Sc3AgGa2 (space group P-3m1), (10-18) surface by DFT-r2SCAN → E_vac − E_F 3.59 eV